Within SevenNet-0+D3(BJ) (machine-learned potential), the point defect Ag_Cd (site 1 of 2) in BeCdMg2S4 (R3m, No. 160) (on 1 of 6 sublattice sites) is found to have a substitution energy of 1.39 eV. Ag3Cu2 (R-3m, No. 166) was studied in GGA-PBEsol, where its B_0 equals 132 GPa. A two-dimensional crystal of tin monosulfide (Cmc21, No. 36) (3-layer stack) was studied in OFR2, where its VBM depth below vacuum equals 4.62 eV. Measurements on SnS (Pnma) find an ionisation energy of 4.71 eV (single crystal, 300 K, XPS). Within HSEsol, the point defect Bi_Ti in GeNTi2 (P63/mmc, No. 194) (x_Bi = 25%) is found to have a D(E) averaged from about 0.4 eV below to about 0.4 eV above E_F of 0.362 states/eV per atom. S10Sn2Ti2Zr (C2/m, No. 12) was studied in MACE-MPA-0+D3(BJ) (machine-learned potential), where its enthalpy of formation equals -1.06 eV/atom. A two-dimensional crystal of ordered SnS0.5Se1.5 (P2/m, No. 10) (1 layer thick) was studied in vdW-DF-C09 (remark: doubtful), where its VBM depth below vacuum equals 6.34 eV. Within GGA-PBEsol, the neutral point defect Vac_V in PdS2V (P-6m2, No. 187) (36-atom supercell, elemental reference states) is found to have an E_form of 4.73 eV. Within HSE, the point defect Ag_Ir in AlGa4Ir (I4/mcm, No. 140) (x_Ag = 12.5%) is found to have a D(E) averaged from about 0.4 eV below to about 0.4 eV above E_F of 0.257 states/eV per atom. A (11-20) slab of CdGaSbTe (R3m, No. 160) (6.6 Å thick layer) was studied in r²SCAN, where its EA equals 4.37 eV. Within DFT-LDA, a neutral H vacancy (site 2 of 3) in LiH3NI (P21) (48-atom cell, from the pure elements) (remark: doubtful: it includes the strain energy of another functional's geometry) is found to have an E_form of 3.09 eV. Within BEEF-vdW, the neutral point defect Ba_i in BaGaPt (P213, No. 198) (24-atom supercell, elemental reference states) (remark: doubtful: it includes the strain energy of another functional's geometry) is found to have an E_form of 2.40 eV. A (010) slab of CdPb5S6 (C2/m, No. 12) (18.5 Å thick layer) was studied in HSE, where its EA equals 3.59 eV. Within HSE, CaRhSn2 (P21/m, No. 11) is found to have a calculated energy band gap of 0.00 eV. Within r2SCAN-L, CuAl2-type dichromium boride is found to have a D(E) averaged from about 0.4 eV below to about 0.4 eV above E_F of 0.825 states/eV per atom. Within r2SCAN+D3(BJ)-ATM, the neutral point defect Ca_i in ordered Ba0.75Ca0.25Te (Cmmm, No. 65) (32-atom supercell, elemental reference states) (remark: doubtful: it includes the strain energy of another functional's geometry) is found to have an E_form of 1.91 eV. Within HSE, Zr5Sc3Si (Fmm2) is found to have a calculated energy band gap of 0.00 eV. Within r²SCAN, a (001) surface slab of InPt3Rh (thickness ≈ 8 Å, indexed as {110} in the underlying tetragonal cell) is found to have a D(E) averaged from about 0.2 eV below to about 0.2 eV above E_F of 1.031 states/eV per atom. Within r²SCAN, AsPt3Y (I4mm, No. 107) is found to have an enthalpy of formation of -0.93 eV/atom. A (11-20) slab of AsHgSb (P3m1, No. 156) (21.8 Å thick layer) was studied in r²SCAN, where its calculated energy band gap equals 0.00 eV. Within r2SCAN+SOC, a (101) slab of Nb2Si2Ta (P4/mbm, No. 127) (12.3 Å thick layer) is found to have a D(E) averaged from about 0.2 eV below to about 0.2 eV above E_F of 0.539 states/eV per atom. Within PBEsol+DMFT, CsFeI3 (C2/m, No. 12) is found to have a largest paramagnetic-state d-shell local moment at long times of 3.811 Bohr magnetons and a maximum short-time (τ = 0) d-shell moment of 3.841 Bohr magnetons. A (100) slab of MnN3Zn2 (Cmc21, No. 36) (4.7 Å thick layer) was studied in GGA-PBEsol (remark: not the ground state), where its work function Φ equals 4.11 eV. Within HISS, the (010) surface of Be2Zn3SSe4 (Cm) (7.6 Å film) is found to have a VBM depth below vacuum of 6.83 eV. Within r²SCAN, AlF5HLu (I4mm, No. 107) is found to have an atomic volume of 14.9 Å^3/atom.